Calculated properties

Formula  Case  Theory  Remark  Result
hexagonal lanthanum(III) oxide  Y_La–Y_La pair, charge -1, spin 1/2, about C1 symmetry, nucleus: O with 1 Y at 2.27 Å and 3 La at 2.33 to 2.46 Å, 4.62 Å from the atom with the most spin  r2SCAN on HSE06 geometries  the defect's images may have set the spin's place  eQV_zz/h at the ¹⁷O nucleus 0.83 MHz; Voronoi atomic spin population ρ 0.053 electrons
OH/H₂O-terminated AlN(0001) (3:1, one adsorbate on each top Al atom)  Cl atom (bonded to Mo; one of 2 alike) of intact adsorbed MoO2Cl2, surface coverage 1.00 nm⁻²  r2SCAN on r2SCAN+rVV10 geometries  the slab has an unscreened polarization field; the surface is metastable, as it has a lower form  atoms-in-molecules (AIM) charge on Cl in the ground state -0.48 e; CLS_max − CLS_min for Cl 2p3/2 over like atoms (initial state) 0.15 eV
amorphous In-Zn oxide (In:Zn = 2:1)  O atom (neighbours In at 2.00 Å (which has 4 O), In at 2.12 Å (6 O), In at 2.16 Å (6 O); 2.0 Å from the defect) at an O vacancy (charge +2; the missing O was bonded to 3 In and 1 Zn; nearest metals In at 2.0 Å, Zn at 2.4 Å, In at 2.5 Å, In at 2.6 Å and Zn at 3.2 Å)  HSE06 on r2SCAN geometries  such values missed their lab check; a learned potential made the glass  ¹⁷O C_Q 5.72 MHz; EFG asymmetry parameter η 0.85
[Pb(C₂H₄NO₂)(H₂O)₃]⁺(aq) + C₂H₄NO₂⁻(aq) ⇌ [Pb(C₂H₄NO₂)₂](aq) + 3 H₂O  ligand, in any protonation state: glycinate  ωB97M-V/SMD//B3LYP-D4 with no outer waters  this method missed its lab check; the method's mean absolute error on like measurements is 9.3 log units  log₁₀ K_bind (25 °C) 10.0; Δ_rG⦵(25 °C) -57.3 kJ mol⁻¹